First-principles data

We ran HSE06+D3(BJ) on an O vacancy with added 2 F near the interface of amorphous Al2O3 on SnO(001) (1.1 Å into the a-Al$_{2}$O$_{3}$ from interface 1) (remark: one site in one model; shallow levels aren't counted) and found that its stable charge across the gap of SnO is 0.00 e.